r²SCAN gives GaYGe (P3m1, no. 156) an electronic DOS in a window of about ±0.4 eV centered on the Fermi energy of 0.174 states/eV per atom.
r²SCAN+rVV10 predicts that NiCu2Si (I-4m2) has an enthalpy of formation of -0.19 eV atom⁻¹.
HISS gives Ni$_4$Co(101) surface (I4/m, no. 87) (8.8 Å thin film) (remark: doubtful: the cells may be in different spin or electronic states, so their differences needn't come from the stated change) a work function φ of 4.01 eV.
GGA-PBEsol gives Co$_4$IrFe (Pmmm, no. 47) (remark: not the ground state) an enthalpy of formation of 0.06 eV atom⁻¹.
r²SCAN+SOC gives AlRuZr(10$\bar{1}$0) surface (P$\bar{6}$2m, no. 189) (21.0 Å thin film) an electronic DOS in a window of about ±0.2 eV centered on the Fermi energy of 0.645 states/eV per atom.
optB88-vdW gives a Nb$_{Mo}$ center (site 6 of 7) in Mo$_{13}$Ti$_3$ (Amm2, no. 38) (1 out of 26) (remark: doubtful: it includes the strain energy of another functional's geometry) an energy of substitution of 0.03 eV.
r²SCAN+D3(BJ) gives a P$_{S}$ center (next to 1 Cu, 1 Hf and 2 Sc) in HfCuScS$_4$ (Imma, no. 74) (1 out of 16) an energy of substitution of 2.73 eV.
HSE gives a K$_{Cs}$ center in AgCsCl$_3$ (I4/mmm, no. 139) (1 out of 6) an electronic DOS in a window of about ±0.4 eV centered on the Fermi energy of 0.062 states/eV per atom.
r²SCAN predicts that a Zn$_{Pd}$ center (next to 4 Co, 4 Fe and 4 Pd) in NiPd$_3$Co$_2$Fe$_2$ (P2/m, no. 10) (1 out of 12) (remark: doubtful: the cell isn't fully relaxed) has an electronic DOS in a window of about ±0.4 eV centered on the Fermi energy of 0.651 states/eV per atom, a spin polarization near E$_F$ of -59.35 %, a M$_{tot}$ per cell of 47.14 Bohr magnetons and a largest on-site spin moment of 3.250 Bohr magnetons.
r²SCAN predicts that tetragonal TaYBa$_2$O$_6$ has a volume of 15.1 Å³ per atom.
r²SCAN gives Ga$_3$RhSr (I4mm, no. 107) a volume of 20.2 Å³ per atom.
r²SCAN+D3(BJ) predicts that a neutral Al$_{Ga}$ center (site 3 of 3) in Al$_3$Ga$_3$InSb$_7$ (Imm2, no. 44) (relative to the pure elements, supercell of 28 atoms) has a ΔE$_f$ of -0.05 eV.
r²SCAN predicts that S substituting for Br in Ba2F2BrI (P4mm) (1 in 4) has an energy of substitution of 2.77 eV.
MEAM (force field) predicts that Cr3FeCo8 (Cm) has a bulk modulus B$_0$ of 202 GPa.
GGA-PBEsol predicts that Ni$_3$FeB$_2$ (Fmm2, no. 42) has a volume of 8.6 Å³ per atom.
GGA-PBEsol gives NbTa$_2$TiC$_4$(100) surface (I$\bar{4}$m2, no. 119) (6.6 Å thin film) a calculated VBM–CBM gap of 0.00 eV.